Crystal; Symmetry; System; Theory; Isotropic ¹⁴N hyperfine coupling a [MHz]; Axial ¹⁴N hyperfine coupling b (A∥ = a + 2b) [MHz]; Quadrupole coupling eQVzz/h of ¹⁴N [MHz]; Field-gradient asymmetry η; Net spin on the atom (in its Voronoi cell) [electrons]; Net s spin on the atom (in its PAW sphere) [electrons]
wurtzite aluminum nitride; P63mc, no. 186; Sb dopant on a N site (Sb_{N}), charge +1, spin 1/2, about C3v symmetry, nucleus: N with 4 Al at 1.87 to 1.90 Å, 3.07 Å from the atom with the most spin, mean of 3 alike; DFT-HSE06; 13.1; 3.92; 0.41; 0.23; 0.076; 0.005